{"compound": "hexagonal Sc3InN2", "space_group": "P6_3/mmc, hexagonal", "system": "O interstitial defect (O_i)", "method": "DFT (r2SCAN)", "binding energy Eb of one inserted O atom [eV]": 4.23, "V(host + one O atom) − V(host) [Å^3]": 8.5, "net cell magnetic moment change ΔM for one added O atom [Bohr magnetons]": 0.00}
{"compound": "orthorhombic Y3TaN4", "space_group": "Cmmm, orthorhombic", "system": "O interstitial defect (O_i)", "method": "DFT (r2SCAN)", "binding energy Eb of one inserted O atom [eV]": 2.29, "V(host + one O atom) − V(host) [Å^3]": 13.5, "net cell magnetic moment change ΔM for one added O atom [Bohr magnetons]": 0.00}
{"compound": "orthorhombic SrHfO3 (strontium hafnium oxide)", "space_group": "Pnma, orthorhombic", "system": "interstitial O (O_i)", "method": "DFT (r2SCAN)", "binding energy Eb of one inserted O atom [eV]": -1.05, "V(host + one O atom) − V(host) [Å^3]": 6.4, "net cell magnetic moment change ΔM for one added O atom [Bohr magnetons]": 0.00}
{"compound": "tetragonal Ag2BeSnTe4", "space_group": "I-42m, tetragonal", "system": "O interstitial defect (O_i)", "method": "r2SCAN+rVV10", "binding energy Eb of one inserted O atom [eV]": 1.70, "V(host + one O atom) − V(host) [Å^3]": 10.6, "net cell magnetic moment change ΔM for one added O atom [Bohr magnetons]": 0.00}
{"compound": "hexagonal GdYO2", "space_group": "P6_3/mmc, hexagonal", "system": "interstitial O (O_i)", "method": "DFT (r2SCAN)", "binding energy Eb of one inserted O atom [eV]": 5.58, "V(host + one O atom) − V(host) [Å^3]": 3.6, "net cell magnetic moment change ΔM for one added O atom [Bohr magnetons]": 0.01}
{"compound": "Ti2SiC MAX phase", "system": "O interstitial defect (O_i)", "method": "DFT (r2SCAN)", "binding energy Eb of one inserted O atom [eV]": 2.93, "V(host + one O atom) − V(host) [Å^3]": 5.9, "net cell magnetic moment change ΔM for one added O atom [Bohr magnetons]": 0.00}
{"compound": "CrB-type ScSi", "space_group": "Cmcm", "system": "interstitial O", "method": "DFT (r2SCAN)", "binding energy Eb of one inserted O atom [eV]": 3.67, "V(host + one O atom) − V(host) [Å^3]": 6.1, "net cell magnetic moment change ΔM for one added O atom [Bohr magnetons]": 0.00}
{"compound": "orthorhombic Ni3B (trinickel boride)", "space_group": "Pnma, orthorhombic", "system": "O interstitial defect (O_i)", "method": "DFT (r2SCAN)", "binding energy Eb of one inserted O atom [eV]": -0.39, "V(host + one O atom) − V(host) [Å^3]": 8.6, "net cell magnetic moment change ΔM for one added O atom [Bohr magnetons]": 0.00}
{"compound": "orthorhombic Sc4As3Te", "space_group": "Cmmm, orthorhombic", "system": "O interstitial defect (O_i)", "method": "DFT (r2SCAN)", "binding energy Eb of one inserted O atom [eV]": 2.58, "V(host + one O atom) − V(host) [Å^3]": 14.1, "net cell magnetic moment change ΔM for one added O atom [Bohr magnetons]": 0.00}
{"compound": "tetragonal Sc2NiAl8", "space_group": "P4/mmm, tetragonal", "system": "O interstitial defect (O_i)", "method": "DFT (r2SCAN)", "binding energy Eb of one inserted O atom [eV]": 3.25, "V(host + one O atom) − V(host) [Å^3]": 9.9, "net cell magnetic moment change ΔM for one added O atom [Bohr magnetons]": 0.00}
{"compound": "Mg2Si", "space_group": "Pnma", "system": "interstitial O", "method": "DFT (r2SCAN)", "binding energy Eb of one inserted O atom [eV]": 3.86, "V(host + one O atom) − V(host) [Å^3]": 8.6, "net cell magnetic moment change ΔM for one added O atom [Bohr magnetons]": 0.00}
{"compound": "tetragonal TaW7", "space_group": "P4/mmm, tetragonal", "system": "O interstitial defect (O_i)", "method": "DFT (r2SCAN)", "binding energy Eb of one inserted O atom [eV]": 0.29, "V(host + one O atom) − V(host) [Å^3]": 9.5, "net cell magnetic moment change ΔM for one added O atom [Bohr magnetons]": 0.00}
{"compound": "tetragonal Zr5TaSi4", "space_group": "P4/m, tetragonal", "system": "O interstitial defect (O_i)", "method": "DFT (r2SCAN)", "binding energy Eb of one inserted O atom [eV]": 4.83, "V(host + one O atom) − V(host) [Å^3]": 2.9, "net cell magnetic moment change ΔM for one added O atom [Bohr magnetons]": 0.00}
{"compound": "tetragonal Zr5RuSb2", "space_group": "I4/mcm, tetragonal", "system": "O interstitial defect (O_i)", "method": "DFT (r2SCAN)", "binding energy Eb of one inserted O atom [eV]": 5.42, "V(host + one O atom) − V(host) [Å^3]": 9.0}
{"compound": "hexagonal Zr4AlC3", "space_group": "P6_3/mmc, hexagonal", "system": "O interstitial defect (O_i)", "method": "DFT (r2SCAN)", "binding energy Eb of one inserted O atom [eV]": 4.73, "V(host + one O atom) − V(host) [Å^3]": 6.8, "net cell magnetic moment change ΔM for one added O atom [Bohr magnetons]": 0.00}
{"compound": "Zr3TiN4", "space_group": "R-3m", "system": "interstitial O", "method": "DFT (r2SCAN)", "binding energy Eb of one inserted O atom [eV]": 0.60, "V(host + one O atom) − V(host) [Å^3]": 11.2, "net cell magnetic moment change ΔM for one added O atom [Bohr magnetons]": 0.00}
{"compound": "triclinic Ge5Si11", "space_group": "P1, triclinic", "system": "O interstitial defect (O_i)", "method": "DFT (r2SCAN)", "remark": "with the framework broken", "binding energy Eb of one inserted O atom [eV]": 2.96}
{"compound": "Mo2AlC MAX phase", "system": "O interstitial defect (O_i)", "method": "DFT (PBEsol)", "binding energy Eb of one inserted O atom [eV]": 3.17, "V(host + one O atom) − V(host) [Å^3]": 5.0, "net cell magnetic moment change ΔM for one added O atom [Bohr magnetons]": 0.00}
{"compound": "monoclinic Ca2Nd2FeNb3O14", "space_group": "P2/c, monoclinic", "system": "interstitial O (O_i)", "method": "r2SCAN+U", "remark": "4f moments left out", "binding energy Eb of one inserted O atom [eV]": -0.70, "V(host + one O atom) − V(host) [Å^3]": 6.9, "net cell magnetic moment change ΔM for one added O atom [Bohr magnetons]": 0.00, "magnitude of the relaxation volume of a single O interstitial [Å^3]": 6.87}
{"compound": "monoclinic HgCd5O6", "space_group": "C2/m, monoclinic", "system": "interstitial O (O_i)", "method": "DFT (r2SCAN)", "binding energy Eb of one inserted O atom [eV]": -1.31, "V(host + one O atom) − V(host) [Å^3]": 15.4, "net cell magnetic moment change ΔM for one added O atom [Bohr magnetons]": 0.00}
{"compound": "tetragonal MgHg4Te5", "space_group": "I-4m2, tetragonal", "system": "O interstitial defect (O_i)", "method": "r2SCAN+rVV10", "binding energy Eb of one inserted O atom [eV]": 1.47, "V(host + one O atom) − V(host) [Å^3]": -7.8, "net cell magnetic moment change ΔM for one added O atom [Bohr magnetons]": 0.00}
{"compound": "Hf2C", "space_group": "P-3m1", "system": "interstitial O", "method": "DFT (r2SCAN)", "binding energy Eb of one inserted O atom [eV]": 5.83, "V(host + one O atom) − V(host) [Å^3]": -2.6, "net cell magnetic moment change ΔM for one added O atom [Bohr magnetons]": 0.00}
{"compound": "scheelite-type yttrium vanadate", "system": "interstitial O (O_i)", "method": "DFT (r2SCAN)", "binding energy Eb of one inserted O atom [eV]": -1.80, "V(host + one O atom) − V(host) [Å^3]": 6.4, "net cell magnetic moment change ΔM for one added O atom [Bohr magnetons]": 0.00}
{"compound": "NiIr2", "space_group": "Immm", "system": "interstitial O", "method": "BEEF-vdW", "binding energy Eb of one inserted O atom [eV]": -1.33, "V(host + one O atom) − V(host) [Å^3]": 8.8, "net cell magnetic moment change ΔM for one added O atom [Bohr magnetons]": 0.00}